{"compound": "rutile (TiO₂)", "system": "platinum atom occupying a titanium lattice site, total magnetization (μB): 1 for q = -1, 0 for q = -2", "method": "r²SCAN", "remark": "the spin is unsure; depends on the cell's size; this method missed its lab check", "(−/2−) double acceptor level above the valence band [eV]": 2.13, "(−/2−) double acceptor level below the conduction band [eV]": 0.08}